Calculated properties

rev-vdW-DF2 predicts that Mg₄PbPd₆Sn [C2/m, #12] (remark: doubtful: it includes the strain energy of another functional's geometry) has an energy of mixing from Mg2Pd3Sn and Mg2Pd3Pb in the P-3m1 structure of -0.036 meV/atom.